First-principles data

r2SCAN predicts that NbMn4In [F-43m] has a mean Bader charge on niobium atoms of 0.72 e, a mean Bader charge on manganese atoms of -0.17 e and a mean Bader charge on indium atoms of -0.06 e.